[PBE] IrCo2Pt (I-4m2), (100) surface, 5.5 Å film: total magnetic moment per atom = 1.11 Bohr magnetons per atom
[PW91] NiFe, slab model of the (110) surface, thickness ≈ 9 Å, indexed as {100} in the underlying cubic cell, Al substituted for the outermost Fe: total magnetic moment per atom = 0.94 Bohr magnetons per atom
[LDA] Ni2MnFe (P4/mmm), (1 1 0) slab, t_film = 5.6 Å: total magnetic moment per atom = 1.97 Bohr magnetons per atom
[LDA] CrSbS3 (P3m1), sheet, 1 layer: total magnetic moment per atom = 0.60 Bohr magnetons per atom